Calculated properties

r2SCAN predicts that CuPd2Hf in P4/mmm has a density of states within about 0.2 eV of the Fermi energy of 0.803 states/eV per atom and a ⟨vF⟩ of 2.918 10⁵ m/s. HSE06 gives InNiRuSc in F-43m a density of states within about 0.2 eV of the Fermi energy of 0.238 states/eV per atom, a ⟨vF⟩ of 4.475 10⁵ m/s, a G_VRH of 74.35 GPa, an E_Hill of 191.7 GPa, an elastic stiffness constant C11 of 228.1 GPa and an elastic stiffness constant C12 of 113.1 GPa. r²SCAN+rVV10 gives AgB in R-3m a density of states within about 0.2 eV of the Fermi energy of 0.250 states/eV per atom, an isotropically averaged Drude plasma energy of 7.270 eV, an in-plane Drude plasma frequency of 7.744 eV, a bare c-axis plasma frequency ωp,c of 6.215 eV, a product of resistivity and electron mean free path, averaged over directions of 9.553 10⁻¹⁶ Ω m² and a basal-plane ρλ of 7.891 10⁻¹⁶ Ω m². HSE12s predicts that Ga4N3As in Pmm2 has a density of states within about 0.2 eV of the Fermi energy of 0.040 states/eV per atom. LDA predicts that B19 IrMo has a density of states within about 0.2 eV of the Fermi energy of 0.674 states/eV per atom and a ⟨vF⟩ of 5.745 10⁵ m/s. HSEsol gives ZnFeRuY2 in Imm2 a density of states within about 0.2 eV of the Fermi energy of 0.445 states/eV per atom, a spin polarisation near the Fermi level of -0.98 % and a highest spin magnetic moment among all atomic sites of 2.905 μ_B. HSE06 predicts that BaAg2Si2 in I4/mmm (+2% biaxial strain in the (110) plane) has a density of states within about 0.2 eV of the Fermi energy of 0.311 states/eV per atom, a strain energy per atom of 7.198 meV/atom and a mean biaxial stress (tension positive) of 2.456 GPa. r2SCAN gives GaIr2Sr2Si in P4mm (on the lattice of Sr2Ir2GaGe) a density of states within about 0.2 eV of the Fermi energy of 0.456 states/eV per atom, an isotropically averaged Drude plasma energy of 3.161 eV, an in-plane Drude plasma frequency of 3.121 eV, a bare c-axis plasma frequency ωp,c of 3.240 eV, a product of resistivity and electron mean free path, averaged over directions of 22.26 10⁻¹⁶ Ω m² and a basal-plane ρλ of 22.44 10⁻¹⁶ Ω m².